First-principles data

Within PBEsol ΔSCF on r²SCAN+rVV10 geometries, a Sc atom (bonded to 11 C, and to O of the surface) of intact adsorbed ScCp3 on α-cristobalite SiO2(101) with 4.9 Q³ silanols/nm² (surface coverage 0.61 nm⁻²) (remark: not checked against measurements; partly dissociated, with a bond stretched by over 18%; less sure for a transition metal in a compound) is found to have a core-level Sc 2p3/2 binding-energy shift (relative to Sc bonded to 15 C in gaseous ScCp3) of -0.76 eV.